Computed values

PBEsol on r²SCAN geometries run on NTa (P-6m2, hexagonal), Cr solute, chemical-potential range limited by precipitation of the pure elements or by vacancies forming spontaneously, without other compounds as competing phases (remark: not checked against measurements) finished: Ta-rich equilibrium activation enthalpy of interstitial diffusion, with its most stable site as the zero of energy = 9.83 eV, N-rich equilibrium activation enthalpy of interstitial diffusion, with its most stable site as the zero of energy = 12.49 eV
DFT (r2SCAN) run on NNb (P-6m2, hexagonal), Pt solute, chemical-potential range limited by precipitation of the pure elements or by vacancies forming spontaneously, without other compounds as competing phases (remark: not checked against measurements) finished: Nb-rich equilibrium activation enthalpy of interstitial diffusion, with its most stable site as the zero of energy = 9.10 eV, N-rich equilibrium activation enthalpy of interstitial diffusion, with its most stable site as the zero of energy = 11.76 eV
DFT (r2SCAN) run on NbSi2 (P6222, hexagonal), Cr solute, chemical-potential range limited by precipitation of the pure elements or by vacancies forming spontaneously, without other compounds as competing phases (remark: not checked against measurements) finished: Nb-rich equilibrium activation enthalpy of interstitial diffusion, with its most stable site as the zero of energy = 3.67 eV, Si-rich equilibrium activation enthalpy of interstitial diffusion, with its most stable site as the zero of energy = 4.75 eV
DFT (r2SCAN) run on MoSi2 (I4/mmm), dissolved Mg, rich limits set by the pure elements or spontaneous vacancies, ignoring other compounds (remark: not checked against measurements; may not be converged with the cell's size; this route is in doubt) finished: Mo-rich equilibrium activation enthalpy of interstitial diffusion, with its most stable site as the zero of energy = 7.21 eV, Si-rich equilibrium activation enthalpy of interstitial diffusion, with its most stable site as the zero of energy = 6.50 eV
optB86b-vdW on r²SCAN geometries run on CMo2 (Pbcn, orthorhombic), Li solute, chemical-potential range limited by precipitation of the pure elements or by vacancies forming spontaneously, without other compounds as competing phases (remark: not checked against measurements) finished: Mo-rich equilibrium activation enthalpy of interstitial diffusion, with its most stable site as the zero of energy = 3.58 eV, C-rich equilibrium activation enthalpy of interstitial diffusion, with its most stable site as the zero of energy = 3.86 eV
PBEsol on r²SCAN geometries run on Ni2Si (Pnma), dissolved Mo, rich limits set by the pure elements or spontaneous vacancies, ignoring other compounds (remark: not checked against measurements; this route is in doubt) finished: Ni-rich equilibrium activation enthalpy of interstitial diffusion, with its most stable site as the zero of energy = 4.87 eV, Si-rich equilibrium activation enthalpy of interstitial diffusion, with its most stable site as the zero of energy = 5.80 eV
PBEsol on r²SCAN geometries run on NiSi (Pnma), dissolved Os, rich limits set by the pure elements or spontaneous vacancies, ignoring other compounds (remark: not checked against measurements) finished: Ni-rich equilibrium activation enthalpy of interstitial diffusion, with its most stable site as the zero of energy = 3.88 eV, Si-rich equilibrium activation enthalpy of interstitial diffusion, with its most stable site as the zero of energy = 5.06 eV
optB86b-vdW on r²SCAN geometries run on Mo3Si (Pm-3n, cubic), Pd solute, chemical-potential range limited by precipitation of the pure elements or by vacancies forming spontaneously, without other compounds as competing phases (remark: not checked against measurements) finished: Mo-rich equilibrium activation enthalpy of interstitial diffusion, with its most stable site as the zero of energy = 6.87 eV, Si-rich equilibrium activation enthalpy of interstitial diffusion, with its most stable site as the zero of energy = 6.03 eV
RPBE on r²SCAN geometries run on ZrB2 (P6/mmm), dissolved Ta, rich limits set by the pure elements or spontaneous vacancies, ignoring other compounds (remark: not checked against measurements; may not be converged with the cell's size; this route is in doubt) finished: Zr-rich equilibrium activation enthalpy of interstitial diffusion, with its most stable site as the zero of energy = 13.53 eV, B-rich equilibrium activation enthalpy of interstitial diffusion, with its most stable site as the zero of energy = 16.51 eV
RPBE on r²SCAN geometries run on HfB2 (P6/mmm), dissolved Mg, rich limits set by the pure elements or spontaneous vacancies, ignoring other compounds (remark: not checked against measurements; may not be converged with the cell's size; this route is in doubt) finished: Hf-rich equilibrium activation enthalpy of interstitial diffusion, with its most stable site as the zero of energy = 11.11 eV, B-rich equilibrium activation enthalpy of interstitial diffusion, with its most stable site as the zero of energy = 14.05 eV
DFT (r2SCAN) run on RhSi (Pnma, orthorhombic), In solute, chemical-potential range limited by precipitation of the pure elements or by vacancies forming spontaneously, without other compounds as competing phases (remark: not checked against measurements) finished: Rh-rich equilibrium activation enthalpy of interstitial diffusion, with its most stable site as the zero of energy = 5.49 eV, Si-rich equilibrium activation enthalpy of interstitial diffusion, with its most stable site as the zero of energy = 4.37 eV
optB86b-vdW on r²SCAN geometries run on CTi (Fm-3m, cubic), Cr solute, chemical-potential range limited by precipitation of the pure elements or by vacancies forming spontaneously, without other compounds as competing phases (remark: not checked against measurements) finished: Ti-rich equilibrium activation enthalpy of interstitial diffusion, with its most stable site as the zero of energy = 6.15 eV, C-rich equilibrium activation enthalpy of interstitial diffusion, with its most stable site as the zero of energy = 7.01 eV
optB86b-vdW on r²SCAN geometries run on RuSi (Pm-3m, cubic), Zn solute, chemical-potential range limited by precipitation of the pure elements or by vacancies forming spontaneously, without other compounds as competing phases (remark: not checked against measurements) finished: Ru-rich equilibrium activation enthalpy of interstitial diffusion, with its most stable site as the zero of energy = 7.28 eV, Si-rich equilibrium activation enthalpy of interstitial diffusion, with its most stable site as the zero of energy = 6.68 eV
PBEsol on r²SCAN geometries run on Si2Zr (Cmcm, orthorhombic), In solute, chemical-potential range limited by precipitation of the pure elements or by vacancies forming spontaneously, without other compounds as competing phases (remark: not checked against measurements) finished: Zr-rich equilibrium activation enthalpy of interstitial diffusion, with its most stable site as the zero of energy = 5.97 eV, Si-rich equilibrium activation enthalpy of interstitial diffusion, with its most stable site as the zero of energy = 4.83 eV
DFT (r2SCAN) run on Nb4N3 (I4/mmm), dissolved Ag, rich limits set by the pure elements or spontaneous vacancies, ignoring other compounds (remark: not checked against measurements) finished: Nb-rich equilibrium activation enthalpy of interstitial diffusion, with its most stable site as the zero of energy = 5.95 eV, N-rich equilibrium activation enthalpy of interstitial diffusion, with its most stable site as the zero of energy = 7.58 eV
RPBE on r²SCAN geometries run on IrSi (Pnma, orthorhombic), V solute, chemical-potential range limited by precipitation of the pure elements or by vacancies forming spontaneously, without other compounds as competing phases (remark: not checked against measurements) finished: Ir-rich equilibrium activation enthalpy of interstitial diffusion, with its most stable site as the zero of energy = 3.13 eV, Si-rich equilibrium activation enthalpy of interstitial diffusion, with its most stable site as the zero of energy = 3.70 eV
RPBE on r²SCAN geometries run on Nb2N (P-31m), dissolved Ir, rich limits set by the pure elements or spontaneous vacancies, ignoring other compounds (remark: not checked against measurements; a lower, disordered structure isn't counted; this route is in doubt) finished: Nb-rich equilibrium activation enthalpy of interstitial diffusion, with its most stable site as the zero of energy = 3.90 eV, N-rich equilibrium activation enthalpy of interstitial diffusion, with its most stable site as the zero of energy = 5.12 eV
RPBE on r²SCAN geometries run on CMo (P-6m2, hexagonal), Rh solute, chemical-potential range limited by precipitation of the pure elements or by vacancies forming spontaneously, without other compounds as competing phases (remark: not checked against measurements) finished: Mo-rich equilibrium activation enthalpy of interstitial diffusion, with its most stable site as the zero of energy = 7.92 eV, C-rich equilibrium activation enthalpy of interstitial diffusion, with its most stable site as the zero of energy = 8.28 eV
DFT (r2SCAN) run on NiSi2 (Fm-3m, cubic), Sb solute, chemical-potential range limited by precipitation of the pure elements or by vacancies forming spontaneously, without other compounds as competing phases (remark: not checked against measurements) finished: Ni-rich equilibrium activation enthalpy of interstitial diffusion, with its most stable site as the zero of energy = 6.22 eV, Si-rich equilibrium activation enthalpy of interstitial diffusion, with its most stable site as the zero of energy = 6.05 eV
optB86b-vdW on r²SCAN geometries run on MoP (P-6m2, hexagonal), Li solute, chemical-potential range limited by precipitation of the pure elements or by vacancies forming spontaneously, without other compounds as competing phases (remark: not checked against measurements) finished: Mo-rich equilibrium activation enthalpy of interstitial diffusion, with its most stable site as the zero of energy = 2.88 eV, P-rich equilibrium activation enthalpy of interstitial diffusion, with its most stable site as the zero of energy = 4.25 eV
PBEsol on r²SCAN geometries run on CW (P-6m2, hexagonal), Ti solute, chemical-potential range limited by precipitation of the pure elements or by vacancies forming spontaneously, without other compounds as competing phases (remark: not checked against measurements) finished: W-rich equilibrium activation enthalpy of interstitial diffusion, with its most stable site as the zero of energy = 10.74 eV, C-rich equilibrium activation enthalpy of interstitial diffusion, with its most stable site as the zero of energy = 11.23 eV
PBEsol on r²SCAN geometries run on SiTi (Pnma, orthorhombic), W solute, chemical-potential range limited by precipitation of the pure elements or by vacancies forming spontaneously, without other compounds as competing phases (remark: not checked against measurements; this route is in doubt) finished: Ti-rich equilibrium activation enthalpy of interstitial diffusion, with its most stable site as the zero of energy = 5.31 eV, Si-rich equilibrium activation enthalpy of interstitial diffusion, with its most stable site as the zero of energy = 7.02 eV
DFT (r2SCAN) run on CoSi2 (Fm-3m), dissolved V, rich limits set by the pure elements or spontaneous vacancies, ignoring other compounds (remark: not checked against measurements) finished: Co-rich equilibrium activation enthalpy of interstitial diffusion, with its most stable site as the zero of energy = 3.34 eV, Si-rich equilibrium activation enthalpy of interstitial diffusion, with its most stable site as the zero of energy = 3.34 eV
PBEsol on r²SCAN geometries run on NTi2 (P42/mnm, tetragonal), Pd solute, chemical-potential range limited by precipitation of the pure elements or by vacancies forming spontaneously, without other compounds as competing phases (remark: not checked against measurements) finished: Ti-rich equilibrium activation enthalpy of interstitial diffusion, with its most stable site as the zero of energy = 1.51 eV, N-rich equilibrium activation enthalpy of interstitial diffusion, with its most stable site as the zero of energy = 3.72 eV